H diffusion along the coincidence interface of W(001) with TiN(001), 8:9 surface unit cells, twist angle 45°, in-plane strain in TiN of -0.2% and -0.2% by RPBE (remark: the same calculation in r2SCAN missed its lab check; an idealized interface) → Em(H_i) along [010] 0.49 eV, Em(H_i) along [-100] 0.49 eV